Simulation summary

Cs<sub>4</sub>CaF<sub>5</sub> in I4/m by SevenNet-l3i5 (machine-learned potential) => formation energy from the elements -2.85 eV/atom
MgZnHg2SeTe3 in Pmm2 by HSE (remark: doubtful: it includes the strain energy of another functional's geometry) => formation energy from the elements -0.59 eV/atom
CaRhIrSn<sub>2</sub> in P4/nmm by r2SCAN+rVV10 (remark: doubtful: it includes the strain energy of another functional's geometry) => formation energy from the elements -0.62 eV/atom
Ag<sub>2</sub>AuVSe<sub>4</sub> in P-42m by HSE => formation energy from the elements -0.41 eV/atom